Crystal; Space group; Theory; First-stage gravimetric Al uptake capacity [%]
Tl2ZrO3; #62; DFT-r2SCAN; 2.5